[TM] orthorhombic TlPS3 in Immm: calculated widest gap in the density of states around EF = 1.929 eV, calculated E_LUMO − E_HOMO = 1.929 eV